{"formula": "AgScGeS₄", "sg": "I-4", "xc": "PBEsol", "energy of formation [eV per atom]": -0.8}